Computed values

gaseous Zn(NHMe), name: (methylamido)zinc by binary-encounter-Bethe (BEB) theory on Hartree-Fock orbitals with an ωB97M-V threshold (remark: not checked against measurements; its ionization threshold is unsure) -> k_ion (Maxwellian electrons, k_BT = 2 eV) 5.3e-16 m³/s, k_ion (Maxwellian electrons, k_BT = 3 eV) 3.1e-15 m³/s, k_ion (Maxwellian electrons, k_BT = 5 eV) 1.5e-14 m³/s, k_ion (Maxwellian electrons, k_BT = 10 eV) 6.6e-14 m³/s
glassy HfSiO₄, reaction Hf-O + H2 → Hf-H + H-O of one molecule with one Hf-O bond, single reaction site chosen for low E_TS and low E_product, 1.94 Å bond, first shell of attacked Hf: 7 O, of leaving O: 2 Hf, θ(Hf–O–Hf) = 122° by rev-vdW-DF2 on r²SCAN+rVV10 geometries (remark: the same calculation in r2SCAN+rVV10 missed its lab check on reaction energies; a learned potential made the glass; other bonds change too; the search is unsure in glasses with a metal; the attacked bond doesn't fully break) -> reaction energy relative to the gas-phase molecule and the pristine glass (negative = exothermic) 0.23 eV
solid phase of MoF₆, molecular solid, orthorhombic Pnma, 4 formula units per unit cell by r²SCAN+rVV10//rev-vdW-DF2 (remark: the same calculation in rev-vdW-DF2 missed its lab check on differences between like compounds; melting and decomposition are ignored; the volume may be wrong, to judge by measurements) -> decimal logarithm of the saturated vapour pressure in Pa at -175 °C -13.3, decimal logarithm of the saturated vapour pressure in Pa at -125 °C -4.2, decimal logarithm of the saturated vapour pressure in Pa at -75 °C 0.2, decimal logarithm of the saturated vapour pressure in Pa at 25 °C 4.5, solid–vapour equilibrium temperature at 1 Torr 232 K
clean (110) facet of W, (cyclopentadienyl)trimethoxohafnium adsorbed on a full inhibitor layer of acetic acid (bound by AcOH → C2H3O2* + ½ H2; 7.4 per nm²), lateral cell area: 1.48 nm² by transition-state theory on optB88-vdW//r²SCAN+rVV10 (remark: not checked against measurements; with estimated vibrations) -> common logarithm of k_des in s⁻¹ for the molecularly adsorbed species leaving intact at 150 °C 11.3, common logarithm of k_des in s⁻¹ for the molecularly adsorbed species leaving intact at 250 °C 12.6
aqueous cleavage of the Si-O bond of Si(OH)-O at a corner of the prism Si6O9, on the edge between its two triangles, whose other corners bear H (a cluster model of SiO2) by acid hydrolysis with H3O⁺, 3 extra explicit H2O, [etchant] = 1 M, associative alternative to the lowest pathway found by r²SCAN-D4/SMD//B3LYP-D4 (remark: this method missed its lab check; probably too high, as the hydronium must stay beside the bond) -> Gibbs energy of activation at 25 °C taken as the largest increase from the reactants or any preceding minimum 102.7 kJ mol⁻¹
Ru(0001) surface with a 1/4 ML p(2×2) oxygen adlayer in hcp hollow sites, surface Ru atom (bonded to O and 9 Ru, and to C and W of the adsorbate; 1.1 Å below the adsorbate-free surface's top heavy atom; one of 2 alike) beside reacted W(CO)6 (split into C5O5W (on Ru) and CO (on Ru)), adsorbed at an areal density of 0.99/nm² by PBEsol ΔSCF on r²SCAN+rVV10 geometries (remark: its lab check passed, but had no case like this; other products may be lower) -> Ru 3d5/2 core-electron binding energy (CEBE) from E_F on a scale anchored to one measured line 280.05 eV, Ru 3d5/2 CLS relative to the substrate component 0.06 eV
Si₂ON₂ (No. 36), substitutional Pd impurity at the Si site by DD-RSH-CAM -> Pd–O nearest-neighbour bond length for charge -4 2.03 Å, off-centre displacement of the Pd atom at charge -4 0.84 Å
a-InGaO (In:Ga = 2:1), O atom (bonded to 3 In and 1 Ga; 2.60 Å from the defect) at an O vacancy holding two H (charge +2; as one H on metal and a hydroxyl; the missing O was bonded to 3 In and 1 Ga; nearest metals In at 2.1 Å, Ga at 2.1 Å, In at 2.4 Å, In at 2.6 Å and In at 3.3 Å) by r2SCAN (remark: such values missed their lab check; a learned potential made the glass) -> C_Q(¹⁷O) -3.13 MHz, electric field gradient asymmetry parameter 0.64
F⁻ pathway for Si–O cleavage of the SiO_xN_y model cluster Si(OSiH₃)₂(NH₂)-OSiH₃ in water, 3 extra explicit H2O, [etchant] = 1 M, associative pathway by PBE0-D3(BJ)/SMD//B3LYP-D4 (remark: this method missed its lab check; the change with temperature is unreliable) -> log10 of the per-bond transition state theory rate in s⁻¹ at 80 °C in 1 M etchant -0.2
a-InGaZnO (In:Ga:Zn = 4:1:1), In atom (bonded to 5 O and 2 H; to 6 O without the defect; 2.17 Å from the defect) at an O vacancy holding two H (charge 0; as two H on metals; the missing O was bonded to 3 In and 1 Ga; nearest metals In at 2.2 Å, In at 2.2 Å, In at 2.2 Å, Ga at 2.3 Å and In at 3.1 Å) by HSE06 on r²SCAN geometries (remark: such values missed their lab check, which had only other elements; a learned potential made the glass) -> ¹¹⁵In quadrupole coupling C_Q (eQV_zz/h) 136 MHz
pair of neutral Br and Pt atoms in vacuum, lowest-energy state found, classical scattering from the repulsive branch, as a function of c.m. collision energy by scalar-relativistic ωB97M-V (remark: not checked against measurements) -> transport cross-section σ_tr at E = 100 eV 4.85 Å², transport cross-section σ_tr at E = 300 eV 3.22 Å², transport cross-section σ_tr at E = 1000 eV 1.84 Å², transport cross-section σ_tr at E = 3000 eV 1.02 Å²
BuSH adsorbed on amorphous SiO2 with 2.1 OSiMe3 and 2.1 OH per nm², molecular adsorption, coverage 0.69 nm⁻² by RPBE-D3//r²SCAN+rVV10 (remark: not checked against measurements; one small patch, and a learned potential made the glass; the surface is metastable, as it has a lower form) -> electronic adsorption energy ΔE_ads, exothermic negative -0.59 eV
aqueous GeH-Si at a corner of a ten-atom cage cut from silicon and capped with H, as on a (111) face, with Si elsewhere, before any attack on the bond shown by the dash by B3LYP-D4/C-PCM -> germanium–silicon separation along the bond to the leaving group 2.395 Å
unimolecular decomposition of AlH₂(OH₂)(g) to AlH(OH₂)(g) and H(g) by ωB97M-V//ωB97X-D3(BJ) (remark: not checked against measurements; a structure keeps a stray imaginary mode) -> ΔE_diss(0 K) 2.15 eV
pair of neutral I and Hg atoms in vacuum, lowest potential curve found, separated-atom asymptote set to zero by scalar-relativistic LDA (remark: not checked against measurements) -> energy relative to the separated atoms at R = 2.6 Å -1.094 eV
bare TiN(100), N atom (bonded to 3 C; one of 2 alike) of intact adsorbed 1,3-dimethylimidazol-2-ylidene, coverage 0.86 per nm² by PBEsol ΔSCF on r²SCAN+rVV10 geometries (remark: its lab check passed, but had no case like this; the hole is probably overscreened in this small cell) -> N 1s core-electron binding energy (CEBE) from E_F on a scale anchored to one measured line 401.69 eV, N 1s CLS relative to the substrate component 4.26 eV
Ta_2 cluster on the clean m-HfO₂(1̄11) surface, prior to any reaction with the substrate by r²SCAN+rVV10 (remark: this method missed its lab check; rests on an intact structure that is metastable against reacting with the surface; the heaped form may be barely stable, or a saddle) -> energy of the heaped or upright form less the flat-lying form 2.79 eV
amorphous Al₂O₃ surface with an OH density of 7.2 nm⁻², reaction Mo(cht)(CO)3 → Mo(cht)(CO)2* + CO (Mo(cht)(CO)3 = tricarbonyl(cycloheptatriene)molybdenum) at a full inhibitor layer of bis(dimethylamino)dimethylsilane (bound by SiMe2(NMe2)2 + H* → SiC4H12N* + C2H7N; 1.8 per nm²), less one molecule per cell,, 1.11 nm² surface unit cell, gas-phase pressure of 10 Pa by transition-state theory on rev-vdW-DF2//r²SCAN+rVV10 (remark: not checked against measurements; one patch of a glass that a learned potential made; the slab has a lower form; with estimated vibrations) -> k_B T² d ln k/dT for the reaction from the adsorbed state at 250 °C 1.47 eV, lg(k/s⁻¹) for the reaction starting from the adsorbed state, 250 °C -1.0, log10 of the back-reaction rate constant in s⁻¹ at 250 °C 8.1, log10 γ (γ = reaction probability per collision) at 250 °C -12.3
the gas-phase ligand exchange Al(CH3CH(CH3)O)(CH3)2 + SiH3N(CH3)2 → Al(CH3CH(CH3)O)(N(CH3)2)(CH3) + SiH3CH3 by transition-state theory with Eckart tunneling on PW6B95-D3(BJ)//ωB97X-D3(BJ) (remark: not checked against measurements) -> log₁₀ of the second-order rate constant (cm³ molecule⁻¹ s⁻¹) in the infinite-pressure limit at 100 °C -19.5, log₁₀ of the second-order rate constant (cm³ molecule⁻¹ s⁻¹) in the infinite-pressure limit at 200 °C -19.1, log₁₀ of the second-order rate constant (cm³ molecule⁻¹ s⁻¹) in the infinite-pressure limit at 300 °C -18.8, log₁₀ of the second-order rate constant (cm³ molecule⁻¹ s⁻¹) in the infinite-pressure limit at 400 °C -18.6
O vacancy near the interface of a-HfO₂ on ML MoS₂, 1.1 Å from interface 1 in a-HfO₂, coordinated by 2 Hf by r²SCAN+rVV10 (remark: one site in one model; one charge is only metastable; the defect moves or rebonds away from this site; not converged with the cell's size; a lower structure may be missing; the same calculation in HSE06 missed its lab check) -> E(+2/0) − E_v, 1L-MoS₂ 2.67 eV
InGaZnO4 (P2/m), Zn on Ga's site, Ga and Zn ordered in rows, charge +1, spin 1, about Cs symmetry, nucleus: Ga with 5 O at 1.85 to 2.15 Å, 1.93 Å from the atom with the most spin, mean of 2 alike by PBEsol on HSE06 geometries (remark: the isotropic part lacks core polarization) -> ⁶⁹Ga isotropic hyperfine coupling -20.3 MHz, Ga-69 dipolar hyperfine constant A_dip (A∥ = A_iso + 2A_dip) 0.01 MHz
Mo monomer at an A step (square microfacet) on Cu(111) by r²SCAN+rVV10 (remark: the adatom is metastable, as it's lower once it enters or rearranges the surface) -> nearest-neighbor Cu distance at the step foot 2.58 Å, Bader atomic charge at the step foot 0.46 e, unsigned Hirshfeld atomic spin moment at the foot of the step 3.64 μ_B
β-Si₃N₄ (No. 176), substitutional H impurity at the N site, N position 2c on the triad axis, defect charge +2, n_defect = 1 × 10²⁰ cm⁻³, carrier–phonon scattering omitted, orientation-averaged by r²SCAN + T-matrix and Boltzmann transport (remark: this method missed its lab check on dopants that give free carriers; the defect's scattering is probably a little low; this method makes the pure crystal's conductivity far too high; rough, as a distortion around the defect is nearly unstable) -> LTC at 300 K with the defect modelled solely by changes in interatomic force constants 98.7 W/(m K)
reactant complex of the gas-phase abstraction Rh(C2H4)2(acac) + CH3 → Rh(CH3C(O)CHC(CH2)O)(C2H4)2 + CH4, doublet; acac: acetylacetonate by ωB97X-D3(BJ) -> scissile C–H bond distance 1.10 Å, MBO of the C–H bond that breaks in the reaction 0.95, carbon–hydrogen distance for the bond that the reaction forms 4.50 Å, Mayer bond order of the C–H bond formed in the reaction 0.00
polar orthorhombic (Pca21) HfO₂ with Gd on 6.25% of the cation sites and compensating vacancies on 1.56% of the O sites, biaxially strained (+2%) (111) film, one Hf₃₀Gd₂O₆₃ special quasi-random supercell, monodomain state, direction 1 the long axis and direction 3 the polar axis, with P measured from fluorite by r2SCAN (remark: not checked against measurements) -> piezoelectric coefficient e33 -1.64 C/m2, piezoelectric coefficient e31 -3.24 C/m2, piezoelectric coefficient e32 -2.02 C/m2, piezoelectric coefficient e15 -0.56 C/m2, piezoelectric coefficient e24 0.57 C/m2
clean Co(0001) single-crystal surface, ordered monolayer of the sulfonic acid C4H10O3S (R-SO3H → RSO3* + ½ H2, R = butyl), packing density 4.76 molecules/nm², 1 per supercell by rev-vdW-DF2 (remark: this kind of calculation missed its lab check; such tilts were far too large) -> angle between the chain axis and the surface normal 32 degrees
gas-phase reaction InEt3 → InHEt2 + C2H4 by PBE0-D3(BJ) -> imaginary frequency of the transition state (absolute value) 845 cm-1, transition-state C-H bond length (bond being broken) 1.692 Å, transition-state In-C bond length (bond being broken) 2.403 Å, In-H distance of the forming bond at the TS 1.880 Å
a-InGaZnO (In:Ga:Zn = 1:1:2), Zn atom (with a share of the trapped electrons; neighbours O at 1.93, 2.01 and 2.04 Å; nearest metal Zn at 2.47 Å; 2.51 Å from the defect) at interstitial H (charge -1; as a hydroxyl; nearest metals Ga at 2.3 Å, Zn at 2.4 Å, Zn at 2.5 Å, Ga at 2.6 Å and In at 2.8 Å) by r2SCAN (remark: such values missed their lab check; a learned potential made the glass; metals trap two of the electrons, and in HSE06 such forms are almost never as stable as charge +1; includes a lasting rearrangement of the glass; the sign means little, as η is near 1) -> electric quadrupole interaction constant C_Q(⁶⁷Zn) -20.0 MHz, electric field gradient asymmetry parameter 0.96
wz-Al₀.₆₇Sc₀.₃₃N with a cation-site Ga concentration of 8.33%, (0001) epitaxial film, +2% biaxial strain, alloy modeled by one Al₂₈Sc₁₆Ga₄N₄₈ SQS, polarization reversal of 48 formula units along the lowest path found without constraints by r2SCAN (remark: not checked against measurements) -> activation barrier for ferroelectric switching 57.7 meV per formula unit
reaction Ti(N(CH3)2)2Cl* → Ti(N(CH3)2)2* + Cl* on Al-terminated γ-TiAl(110) by harmonic transition-state theory on optB88-vdW//rev-vdW-DF2 (remark: the same calculation in rev-vdW-DF2 missed its lab check on barriers) -> log10 of the forward rate coefficient in s⁻¹ at 200 °C 7.8, log10 of the forward rate coefficient in s⁻¹ at 300 °C 8.8, log10 of the forward rate coefficient in s⁻¹ at 400 °C 9.4, base-10 logarithm of the per-site reverse rate constant in s⁻¹ at 300 °C and unit coverages 12.3
a free-standing (111) film of 2 cation layers cut from brookite (Pbca) TiO2, indexed on a 9.2 × 5.4 × 5.1 Å cell, bare by r²SCAN on r²SCAN+rVV10 geometries (remark: not checked against measurements; these methods wrongly put other TiO2 phases below rutile) -> ΔE vs. bulk rutile (P42/mnm) 542.7 meV per cation, energy of the bulk counterpart above bulk rutile (P42/mnm) -28.7 meV per cation
zincblende BP (No. 216), substitutional Sb impurity at the B site, defect charge +2, carrier-phonon scattering not included by r²SCAN + T-matrix and Boltzmann transport (remark: this method missed its lab check on dopants that give free carriers) -> phononic thermal conductivity at 300 K with 1 × 10¹⁷ defects per cubic centimeter 465 W/(m K), lattice component of the thermal conductivity at 300 K with 1 × 10¹⁸ defects per cm³ 423 W/(m K), κ_L at 300 K with 1 × 10¹⁹ defects/cm³ 308 W/(m K), phonon thermal conductivity at 300 K and a defect density of 1 × 10²⁰ cm⁻³ 136 W/(m K), phonon thermal conductivity at 300 K and a defect density of 1 × 10²¹ cm⁻³ 39.0 W/(m K)